First-principles data

Compound  Space group  Case  Theory  Surface energy [J/m²]
(1 0 2)-oriented AlIn₃P₄ surface  No. 121  -  r²SCAN  0.8
(0 2 1)-oriented C₄N₄S₃ surface  No. 11  -  r2SCAN+rVV10  0.2
(1 1 1)-oriented HgAg₂SiTeS₃ surface  No. 8  -  r2SCAN+rVV10  0.4
PdIn2  Fm-3m  (211) surface  r²SCAN  0.9
(2 2 1)-oriented ZnMo₆Si surface  No. 200  -  r²SCAN  3.1
HgCd4S5  I-4  (132) surface  r2SCAN+rVV10  0.5
Ru4Pt3  R-3m  (0001) surface  r²SCAN  1.4
Sm2FeGe4  Amm2  (115) surface  GGA-PBEsol  1.2
(1 0 1̄)-oriented PbLi₂O₃ surface  No. 15  -  r²SCAN  0.7
(0 1 0)-oriented PaCl₅ surface  No. 15  -  r2SCAN+rVV10  0.1
(2 1 0)-oriented antiperovskite Na₃OI surface  -  -  r²SCAN  0.5
(0 0 1)-oriented RuKP surface  No. 129  -  r2SCAN+rVV10  0.1
(2 0 1)-oriented D011 Al₃Ni surface  -  nonmagnetic calculation  r²SCAN  1.5
(0 1 0)-oriented Ni₅Mn surface  No. 65  -  r²SCAN  2.5
(1 1 2)-oriented LiSiBO₄ surface  No. 82  -  r2SCAN+rVV10  1.4
(5 0 1)-oriented V-phase Ni₄Ti₄Si₇ surface  -  nonmagnetic calculation  r²SCAN  2.0
KSnS3  P-1  (11-1) surface  r2SCAN+rVV10  0.3
(112̄4)-oriented C36 Zn₂Nb surface  -  -  r²SCAN  2.1
(1 0 1)-oriented HfSr₂S₄ surface  No. 55  -  r2SCAN+rVV10  0.7
(1 0 1)-oriented V₅Ti surface  No. 12  -  GGA-PBEsol  2.5
(101̄2)-oriented BiAgCa surface  No. 186  -  r²SCAN  0.7
(0 1 0)-oriented Ru₅Zr₂Si₃ surface  No. 36  -  r²SCAN  2.4
CsYMnSe3  Cmcm  (041) surface  r²SCAN  0.4
(0 0 1)-oriented Rh₃Ge surface  No. 140  -  r²SCAN  2.0